First-principles data

## TiMnRuSb (space group F-43m)
DFT (r2SCAN) results
net spin moment: 0.0 Bohr magnetons per atom